Simulation summary

| formula | symmetry | system | method | remark | result |
|---|---|---|---|---|---|
| cubic yttria | Ia-3, #206 | Pd incorporated on the Y sublattice, on the 8a site with 6 O neighbours at a mean 2.28 Å | HSE06 | this charge state isn't settled | nearest-neighbour distance d<sub>NN</sub> of Pd (neighbour: O), charge +2 1.98 Å; Pd dopant offset from the lattice site at q = +2 0.05 Å |
| ZrO<sub>2</sub> (zirconium dioxide) | P4<sub>2</sub>/nmc, #137 | Pd at an interstitial site | HSE06 | - | nearest-neighbour distance d<sub>NN</sub> of Pd (neighbour: O), charge +4 1.96 Å; nearest-neighbour distance d<sub>NN</sub> of Pd (neighbour: O), charge +2 1.95 Å; nearest-neighbour distance d<sub>NN</sub> of Pd (neighbour: O), charge +1 2.13 Å; nearest-neighbour distance d<sub>NN</sub> of Pd (neighbour: O), charge 0 2.22 Å |
| anatase (titanium dioxide) | - | Pd at an interstitial site | DD-RSH-CAM | - | nearest-neighbour distance d<sub>NN</sub> of Pd (neighbour: O), charge +4 1.93 Å; nearest-neighbour distance d<sub>NN</sub> of Pd (neighbour: O), charge +2 1.98 Å; nearest-neighbour distance d<sub>NN</sub> of Pd (neighbour: O), charge +1 2.12 Å; nearest-neighbour distance d<sub>NN</sub> of Pd (neighbour: O), charge 0 2.11 Å |
| baddeleyite-type hafnia | - | Pd incorporated on the Hf sublattice | HSE06 | - | nearest-neighbour distance d<sub>NN</sub> of Pd (neighbour: O), charge 0 1.93 Å; Pd dopant offset from the lattice site at q = 0 0.29 Å; nearest-neighbour distance d<sub>NN</sub> of Pd (neighbour: O), charge -1 1.96 Å; Pd dopant offset from the lattice site at q = -1 0.29 Å; nearest-neighbour distance d<sub>NN</sub> of Pd (neighbour: O), charge -2 1.95 Å; Pd dopant offset from the lattice site at q = -2 0.79 Å |
| ZnO (zinc oxide) | - | Pd incorporated on the Zn sublattice | DD-RSH-CAM | - | nearest-neighbour distance d<sub>NN</sub> of Pd (neighbour: O), charge +1 2.03 Å; Pd dopant offset from the lattice site at q = +1 0.02 Å; nearest-neighbour distance d<sub>NN</sub> of Pd (neighbour: O), charge 0 2.11 Å; Pd dopant offset from the lattice site at q = 0 0.15 Å; nearest-neighbour distance d<sub>NN</sub> of Pd (neighbour: O), charge -1 2.10 Å; Pd dopant offset from the lattice site at q = -1 0.57 Å |
| A-type lanthana | - | Pd incorporated on the La sublattice | HSE06 | - | nearest-neighbour distance d<sub>NN</sub> of Pd (neighbour: O), charge -1 2.00 Å; Pd dopant offset from the lattice site at q = -1 1.15 Å; nearest-neighbour distance d<sub>NN</sub> of Pd (neighbour: O), charge -3 2.05 Å; Pd dopant offset from the lattice site at q = -3 1.22 Å |
| rutile tin dioxide | - | Pd at an interstitial site | r²SCAN | - | nearest-neighbour distance d<sub>NN</sub> of Pd (neighbour: O), charge +4 1.95 Å; nearest-neighbour distance d<sub>NN</sub> of Pd (neighbour: O), charge +3 1.95 Å; nearest-neighbour distance d<sub>NN</sub> of Pd (neighbour: O), charge +2 1.97 Å; nearest-neighbour distance d<sub>NN</sub> of Pd (neighbour: O), charge +1 2.04 Å |